1. Cu4Au5Ga [P4/mmm]: r2SCAN color coordinate L* 87, a* value 2, CIELAB b* 15, C* 15
2. Al$_{3}$Ga$_{3}$Hf$_{2}$ [Pmmm]: r2SCAN color coordinate L* 76, a* value 5, CIELAB b* -2, C* 5
3. Pt$_{5}$La$_{2}$Si [Imm2]: r2SCAN color coordinate L* 78, a* value 2, CIELAB b* 5, C* 5
4. Cd$_{3}$Zr$_{5}$ [P4/mmm]: r2SCAN color coordinate L* 78, a* value 1, CIELAB b* 3, C* 3
5. Sn$_{2}$GaBa [P2$_{1}$/m]: r2SCAN color coordinate L* 77, a* value 0.00, CIELAB b* -4, C* 4
6. Sn$_{4}$Pt$_{3}$MgLa$_{2}$ [P$\bar{4}$m2]: r2SCAN color coordinate L* 75, a* value -2, CIELAB b* 4, C* 4
7. Pt$_{2}$Fe [P$\bar{6}$2m]: r2SCAN color coordinate L* 80, a* value 4, CIELAB b* 1, C* 4
8. SnZrMg [P4/nmm]: r2SCAN color coordinate L* 77, a* value 0.00, CIELAB b* 4, C* 4